a-Zn20.5Ga11W7.9O60.6; DFT (r2SCAN) (remark: a learned potential made the glass); static dielectric constant 12.1
a-Zn26W7.9Si5.5O60.6; DFT (r2SCAN) (remark: a learned potential made the glass); static dielectric constant 11.3
amorphous H42N27Si20C11 at 2.480 g/cm³; DFT (r2SCAN) (remark: a learned potential made the glass); static dielectric constant 6.45
a-GeTeS (atomic ratio Ge:Te:S = 46:5:49); DFT (r2SCAN) (remark: a learned potential made the glass); static dielectric constant 14.0
a-Zr25.5Nb5.6Al1.6O67.3; DFT (r2SCAN) (remark: a learned potential made the glass); static dielectric constant 21.5
a-Hf29.4Lu3.1Sr2.1O65.5; DFT (r2SCAN) (remark: a learned potential made the glass); static dielectric constant 18.3
amorphous Hf68Al17Si15 oxynitride with 50% N; DFT (r2SCAN) (remark: a learned potential made the glass); static dielectric constant 18.4
a-Ta17.6Nb8.8Y2.9O70.6; DFT (r2SCAN) (remark: a learned potential made the glass); static dielectric constant 18.4
a-Al22B18O60; DFT (r2SCAN) (remark: a learned potential made the glass); static dielectric constant 6.66
a-Si14.1Y13.8Al9.3O62.8; DFT (r2SCAN) (remark: a learned potential made the glass); static dielectric constant 9.74
a-Si20.6Al7.4Y7Zr3.9O42.8N18.4; DFT (r2SCAN) (remark: a learned potential made the glass); static dielectric constant 11.0
a-In23.2Ga16.8O60; DFT (r2SCAN) (remark: a learned potential made the glass); static dielectric constant 14.2
a-Si16.4P9.8B6.6O67.2; DFT (r2SCAN) (remark: a learned potential made the glass); static dielectric constant 4.34
a-Si17.7Ti8.8La5.7Sr3.2O64.7; DFT (r2SCAN) (remark: a learned potential made the glass); static dielectric constant 11.2
amorphous Si52B24Zn24 oxide; DFT (r2SCAN) (remark: a learned potential made the glass); static dielectric constant 5.19
amorphous Ti88Si12 oxide; DFT (r2SCAN) (remark: a learned potential made the glass); static dielectric constant 27.0